Ge(100)-p(2×2) (clean, buckled dimers), C atom (in C8H24N4Ta; bonded to 3 H and N; one of 8 alike) of reacted Ta(NMe2)5 (split into C8H24N4Ta (on Ge) and C2H6N (on Ge)), surface concentration Γ = 0.78 nm⁻²; HSE06 ΔSCF on r²SCAN+rVV10 geometries (remark: not checked against measurements; other products may be lower); C 1s core-level shift vs. C bonded to 3 H and N in gas-phase Ta(NMe2)5: 0.33 eV
AlN(0001), with three F for every four top Al atoms, C atom (bonded to 3 H and Ga, and to Al of the surface; C-Ga 2.10 Å, C-surface Al 2.08 Å) of intact adsorbed GaMe3, coverage 1.00 per nm²; PBEsol ΔSCF on r²SCAN+rVV10 geometries (remark: not checked against measurements; the slab has an unscreened polarization field; at best metastable, as a reacted form is lower; a bond of the surface opens); C 1s core-level shift relative to C bonded to 3 H and Ga in gas-phase GaMe3: 0.19 eV